Computed values

formula & symmetry & system & theory & remark & result \\
\hline
Hf5ZrN6 & Cm, monoclinic & neutral C interstitial defect (C_i), periodic cell with 36 atoms & HSE06 & - & density of electronic states g(E) within roughly 0.4 eV on either side of the Fermi level 0.190 states/eV per atom \\
Ru3PtAl4 & R-3m, rhombohedral & neutral Al-on-Ru antisite (AlRu) (8-fold site), periodic cell with 32 atoms & PBEsol & - & density of electronic states g(E) within roughly 0.4 eV on either side of the Fermi level 0.213 states/eV per atom \\
In2Te & P-3m1, trigonal & Bi dopant on a Te site (BiTe), site fraction 1/9 & LDA & doubtful & density of electronic states g(E) within roughly 0.4 eV on either side of the Fermi level 0.297 states/eV per atom \\
Au4In7Bi & P-43m, cubic & neutral interstitial Au (Au_i), periodic cell with 24 atoms & r2SCAN & - & density of electronic states g(E) within roughly 0.4 eV on either side of the Fermi level 0.334 states/eV per atom \\
RhPt3Zn4 & P4/mmm, tetragonal & Pd dopant on a Pt site (PdPt) (site 2 of 3), with 8.33% palladium & OFR2 & - & density of electronic states g(E) within roughly 0.4 eV on either side of the Fermi level 0.263 states/eV per atom \\
Ta2W2SSe7 & P3m1, trigonal & Sb dopant on a Se site (SbSe) (site 3 of 7), site fraction 1/21 & r²SCAN+D3(BJ) & - & density of electronic states g(E) within roughly 0.4 eV on either side of the Fermi level 0.483 states/eV per atom \\
TiMo3S7Se & Pm & Cl substituting for S (site 6 of 7), 1 in 28 & HSE06+D3(BJ) & - & density of electronic states g(E) within roughly 0.4 eV on either side of the Fermi level 0.162 states/eV per atom \\
CaRh2Ge2 & P4/nmm, tetragonal & - & LAK & - & density of electronic states g(E) within roughly 0.4 eV on either side of the Fermi level 0.438 states/eV per atom \\
Y8GaP3Se4 & R-3m & Cl substituting for Se (site 2 of 2), 1 in 8 & HSE12s & - & density of electronic states g(E) within roughly 0.4 eV on either side of the Fermi level 0.276 states/eV per atom \\
MgPdGa & Pnma & - & PBEsol & - & density of electronic states g(E) within roughly 0.4 eV on either side of the Fermi level 0.309 states/eV per atom \\
L10 VIr & P4/mmm & - & LDA & - & density of electronic states g(E) within roughly 0.4 eV on either side of the Fermi level 1.100 states/eV per atom \\
Sr8Pd12Cu4SnSb15 & Imm2, orthorhombic & - & PBEsol & - & density of electronic states g(E) within roughly 0.4 eV on either side of the Fermi level 0.397 states/eV per atom \\
YCoSb2 & P4/nmm, tetragonal & neutral H interstitial defect (H_i), periodic cell with 32 atoms & HSE06 & - & density of electronic states g(E) within roughly 0.4 eV on either side of the Fermi level 0.301 states/eV per atom; spin polarization near the Fermi level -21.66 %; net μ_spin per cell 13.17 μ_B; largest local magnetic moment (spin contribution) 1.774 μ_B \\
Pd5SnP & P4/mmm, tetragonal & Ge dopant on a Sn site (GeSn), site fraction 1/4 & OFR2 & - & density of electronic states g(E) within roughly 0.4 eV on either side of the Fermi level 0.412 states/eV per atom \\
LiFePb2O6 & R3, rhombohedral & - & LDA+SOC & - & density of electronic states g(E) within roughly 0.4 eV on either side of the Fermi level 0.325 states/eV per atom; largest local magnetic moment (spin contribution) 1.253 μ_B; maximum on-site orbital magnetic moment (absolute value) 0.010 μ_B \\
Zr3Rh2PdAl3 & P31m, trigonal & Co dopant on a Rh site (CoRh), site fraction 1/6 & r²SCAN-L & - & density of electronic states g(E) within roughly 0.4 eV on either side of the Fermi level 0.505 states/eV per atom \\